First-principles data

r²SCAN gives Ho2Ni3Si5 (Ibam) a volume of 14.7 Å³ per atom.